Compound	Space group	Method	Atomic volume [Å³/atom]
Hf2W2SiH5	P4/nmm, no. 129	r²SCAN	9.8
Zr2Nb3Si4	P21/c	r²SCAN	16.7
FeGa4N5	C2, no. 5	r²SCAN	11.4
AgVF7	Cmcm	r2SCAN+U	16.2